First-principles data

When Be4HgI10 in P1, no. 1 is calculated with r2SCAN, the net magnetic moment is 0.00 μB/atom.